Simulation summary

PBEsol predicts that the (100) surface of EuHfS3 (space group Pnma) (14.1 Å film) has a surface energy of 0.75 J/m².
r2SCAN predicts that a neutral B interstitial in V15Al (space group Pm-3m) (32-atom cell) has a largest shift of a host atom of 0.510 Å.